Calculated properties

r²SCAN+rVV10 with HSE06 band edges run on Ta2Se/ML GaTe (remark: this method failed a lab check: a barrier's change between two contacts, against spectra) finished: electron barrier height = 0.374 eV, hole barrier height = 1.748 eV
r²SCAN with HSE06 band edges run on Ti2In5/InP(100) Schottky contact (remark: this method failed its lab check) finished: electron barrier height = 0.21 eV, hole barrier height = 1.13 eV
r²SCAN+rVV10 with HSE06 band edges run on hexagonal PrBr3(10-11) on top of tetragonal Ba2SnO4(001) (remark: 4f levels left out) finished: valence band offset ΔE_v (positive if lower in Ba2SnO4) = -2.43 eV, conduction band offset ΔE_c (positive if lower in Ba2SnO4) = -2.54 eV
r²SCAN+rVV10 run on cubic NdSe(100) on a L-Mg2NF(001) substrate (remark: this method failed a lab check: work of separation) finished: W_sep = 1.30 J m⁻²